DFT results

With r2SCAN+rVV10, we obtain for Re1 Se3 Te1 W1 (P3m1) (at 6 GPa) an average volume per atom of 20 Å³/atom.